We ran r2SCAN+rVV10//rev-vdW-DF2 on adsorbed CH on CoAl(110) (mixed Al/Co termination, AlCl precoverage 4.4 nm⁻²) (0.91 nm² cell) (remark: the same calculation in rev-vdW-DF2 missed its lab check on clean surfaces; the slab's lower magnetic state isn't used) and found that its reaction energy of formation from gaseous CH<sub>4</sub> and gaseous H<sub>2</sub> is 0.91 eV and its ΔE<sub>ads</sub> relative to the clean surface (positive = weaker adsorption) is 0.02 eV. We ran HISS on interstitial nitrogen near the interface between amorphous SiO<sub>2</sub> and the underlying amorphous InGaZnO<sub>4</sub> (1.8 Å into the amorphous InGaZnO4 from interface 2, bonded to 1 Ga + 2 O at charge +3, bonded to 1 In + 1 O + 1 Si + 1 Zn at charge -1, Fermi level at the VBM of amorphous InGaZnO4, against N2 molecules) (remark: one site in one model; not converged with the cell's size; not checked against measurements) and found that its E<sub>f</sub> (q = +3) is -2.89 eV and its E<sub>f</sub> (q = +2) is -1.41 eV.